{"formula": "La2NBi", "sg": "P4/nmm", "case": "(100) surface, 4.8 Å film", "xc": "BEEF-vdW", "valence band maximum below the vacuum level [eV]": 3.40}
{"formula": "BaZnSe₂ (barium zinc selenide)", "sg": "No. 84", "case": "(101) surface plane, 4.3 Å film", "xc": "DFT-LDA", "valence band maximum below the vacuum level [eV]": 4.90}
{"formula": "(100)-oriented LiMgBN₂ surface", "sg": "No. 119", "case": "7.6 Å film", "xc": "HSE", "valence band maximum below the vacuum level [eV]": 5.50}
{"formula": "FrTl₂Cl₃ (francium thallium chloride)", "sg": "No. 139", "case": "(100) surface plane, 9.4 Å film", "xc": "N12-SX", "valence band maximum below the vacuum level [eV]": 5.85}